{"formula": "BiO4P", "sg": "No. 88", "case": "with the lattice vectors of BiVO4", "xc": "hybrid DFT (HSE06)", "calculated direct band gap [eV]": 4.599}